Computed values

## shorted metal-ferroelectric-metal structure of Pca2_1 Hf0.5Zr0.5O2(001) with W(110) as top and bottom electrodes, t = 8 cation layers, ordered alloy, bcc W strained to film, monodomain, abrupt interfaces, P = 0 for cubic fluorite, +1/2 F per outermost cation at top interface, P down (away from top)
TASK on r²SCAN+rVV10 geometries results
remark: not checked against measurements
Δ(E_CBM − E_F) at the top interface relative to the stoichiometric termination: -0.16 eV